the reaction Zr(N(CH3)2)2(Cp)* → Zr(N(CH3)2)(Cp)* + N(CH3)2* on Al-terminated D023-ZrAl3(110) / rev-vdW-DF2 / Zr-N distance in the transition state (breaking bond) 3.86 Å / magnitude of the transition state's imaginary frequency (rigid slab) 69 cm-1 / net Bader charge on the adsorbate in the transition state -0.77 e / zero-point correction to the forward barrier -0.07 eV